{"compound": "a free-standing (0001) film of 6 cation layers cut from wurtzite (P63mc) ZnO", "system": "2×2 cell, with 4 × (Cl⁻ added on the positive face and H⁺ added on the negative face) per 36 Å² cell", "method": "r²SCAN+rVV10", "remark": "not checked against measurements", "ratio of mid-film to bulk polar displacement along the bulk polar direction [%]": 103, "modulus of the in-plane polar displacement uIP (cations relative to anions, slab centre) [angstrom]": 0.000, "out-of-plane cation displacement relative to the anions at the slab centre (towards the positive face) [angstrom]": 0.641}